{"compound": "Sr/Ti co-substituted wurtzite GaN with cation-site fractions of 25% Sr and 25% Ti", "system": "stress-free, one quasi-random Ga24Sr12Ti12N48 cell", "method": "r²SCAN+rVV10", "effective coordination number of N": 3.0, "mean bond length of N [Å]": 1.954}
{"compound": "AlN:Mg,Hf (16.7 and 16.7 cat%, respectively), layered hexagonal structure with the layers fixed flat", "system": "clamped to the wurtzite phase's (0001) plane at +1% biaxial strain, one quasi-random Al32Mg8Hf8N48 cell", "method": "r²SCAN+rVV10", "effective coordination number of N": 3.8, "mean bond length of N [Å]": 1.918}
{"compound": "layered hexagonal (held flat) AlN with Ca on 8.33% of the cation sites and Zr on 8.33% of the cation sites", "system": "clamped to the wurtzite phase's (0001) plane at +2% biaxial strain, one quasi-random Al40Ca4Zr4N48 cell", "method": "r²SCAN+rVV10", "effective coordination number of N": 3.7, "mean bond length of N [Å]": 1.909}
{"compound": "ZB GaN containing 16.7% zinc and 16.7% tin (cation basis)", "system": "stress-free, one quasi-random Ga32Zn8Sn8N48 cell", "method": "r²SCAN+rVV10", "effective coordination number of N": 3.9, "mean bond length of N [Å]": 1.979}
{"compound": "GaN:Mg,Zr (16.7 and 16.7 cat%, respectively), layered hexagonal structure with the layers fixed flat", "system": "clamped to the wurtzite phase's (0001) plane at 0% biaxial strain, one quasi-random Ga32Mg8Zr8N48 cell", "method": "r²SCAN+rVV10", "effective coordination number of N": 3.3, "mean bond length of N [Å]": 1.914}
{"compound": "AlN:Mg,Hf (8.33 and 8.33 cat%, respectively), layered hexagonal structure with the layers fixed flat", "system": "clamped to the wurtzite phase's (0001) plane at +3% biaxial strain, one quasi-random Al40Mg4Hf4N48 cell", "method": "r²SCAN+rVV10", "effective coordination number of N": 4.1, "mean bond length of N [Å]": 1.926}
{"compound": "GaN:Mg,Zr (8.33 and 8.33 cat%, respectively), layered hexagonal structure with the layers fixed flat", "system": "clamped to the wurtzite phase's (0001) plane at -2% biaxial strain, one quasi-random Ga40Mg4Zr4N48 cell", "method": "r²SCAN+rVV10", "effective coordination number of N": 3.1, "mean bond length of N [Å]": 1.847}
{"compound": "beryllium and zirconium co-doped GaN, rocksalt phase, at 4.17% and 4.17% of the cation sites, respectively", "system": "stress-free, one quasi-random Ga44Be2Zr2N48 cell", "method": "r²SCAN+rVV10", "effective coordination number of N": 5.6, "mean bond length of N [Å]": 2.088}